Simulation summary

Pd₆CuAs in I4/mmm by r²SCAN => n(Pd 4d) per atom summed over filled states 9.3, occupied Pd 4d band center relative to the Fermi level -2.66 eV, n(Cu 3d) per atom summed over filled states 9.8, occupied Cu 3d band center relative to the Fermi level -2.41 eV, n(As 4s) per atom summed over filled states 1.6, occupied As 4s band center relative to the Fermi level -12.08 eV
CrSbSe in P2₁/c by r²SCAN => total magnetic moment per atom 0.0 μB per atom
CaCeAc₂P₄ in P2/m by r²SCAN+rVV10 => conduction-band effective mass along b 0.38 m_0, electron effective mass along [101] 0.42 m_0, electron effective mass along [101̄] 2.4 m_0
6H-perovskite LiBa₃Os₂O₉ by r²SCAN => Bader volume averaged over Li sites 3.2 Å^3, Bader volume averaged over Ba sites 22.0 Å^3, Bader volume averaged over Os sites 10.0 Å^3, Bader volume averaged over O sites 13.0 Å^3
Au₈InAl₂ in C2/m by r²SCAN => dNN(Au–Al) 2.59 Å, dNN(Au–In) 2.86 Å
C₁₂H₁₇NOZn in P1̄ by r²SCAN+rVV10 => first-order pressure coefficient of the electronic gap -39.5 meV/GPa, theoretical band gap volume deformation potential 0.43 eV, theoretical direct band gap deformation potential ∂Eg,dir/∂ln V 0.63 eV, incompressibility K 10.8 GPa
C8H12N2S2Zn2 in Cmc21 by r²SCAN+rVV10 => effective hole mass along the crystallographic c axis 1.0 m_0, m*h,b 1.9 m_0
Ni₉SnSi₂ in P4/mmm by r²SCAN => total spin moment M_spin with spin–orbit coupling (SOC) 0.56 μB per formula unit